r²SCAN+rVV10 predicts that an isolated slab with 8 metal-atom layers built from bulk P42/nmc Hf$_{0.5}$Zr$_{0.5}$O$_{2}$ in the (112) orientation (hkl relative to a 3.6 Å × 3.6 Å × 5.2 Å cell, alternating Hf and Zr cation planes, each surface covered with 2 H$_{2}$O per 37 Å² cell) (remark: not checked against measurements; it may have no barrier to the lower form; sensitive to the arrangement of H; only metastable) has an average cation Bader charge in cation layer 1 (counted from the surface with the higher vacuum level) of 2.68 e, an average cation Bader charge in cation layer 2 (counted from the surface with the higher vacuum level) of 2.68 e, an average cation Bader charge in cation layer 3 (counted from the surface with the higher vacuum level) of 2.68 e, an average cation Bader charge in cation layer 4 (counted from the surface with the higher vacuum level) of 2.68 e, an average cation Bader charge in cation layer 5 (counted from the surface with the higher vacuum level) of 2.68 e and an average cation Bader charge in cation layer 6 (counted from the surface with the higher vacuum level) of 2.69 e.
r²SCAN+rVV10 predicts that an unsupported 8-cation-layer HfO$_{2}$ (110) slab cleaved from the monoclinic P21/c phase (double-sided HCl adsorption, 3 per side per 38 Å² cell) (remark: not checked against measurements) has a layer-averaged cation Bader charge (cation layer 1 from the surface, mean of top and bottom) of 2.61 e, a layer-averaged cation Bader charge (cation layer 2 from the surface, mean of top and bottom) of 2.64 e, a layer-averaged cation Bader charge (cation layer 3 from the surface, mean of top and bottom) of 2.66 e and a layer-averaged cation Bader charge (cation layer 4 from the surface, mean of top and bottom) of 2.66 e.